Simulation summary

compound; symmetry; system; functional; result
V12Ag11TlF72; #12; -; DFT-r2SCAN; "theoretical density 4.07 g/cc; ΔE vs. competing phases 12 meV/atom; E_coh 4.16 eV atom⁻¹"
TcCoAs2O6; #15; (111) facet, on: cation; r²SCAN+U; "ΔE_ads(CO) at a metal/metalloid cation site -0.76 eV; ΔE_ads(H2O) at a metal/metalloid cation site -1.02 eV"